Simulation summary

According to DFT (r2SCAN), the Sc-Hf-Au compound Sc2HfAu3 (Cmmm, No. 65) has a colour parameter L* of 67, a CIELAB a* (+ red, − green) of 9, a colour coordinate b* of 10 and a chroma in the CIE L*a*b* colour space of 14.